DFT results

Mo(110) (clean surface), surface Mo atom (bonded to 10 Mo, and to F and S of the adsorbate; level with the adsorbate-free surface's top heavy atom; one of 3 alike) beside reacted SF4 (split into S (on Mo) and 4 × F (on Mo)), coverage 0.89 × 10¹⁴ cm⁻²
functional: r²SCAN+rVV10
remark: other products may be lower
shortest Mo–Mo bond: 2.65 angstrom
longest Mo–Mo bond length: 3.19 angstrom
surface–adsorbate Mo–F bond length: 2.18 angstrom
surface–adsorbate Mo–S bond length: 2.75 angstrom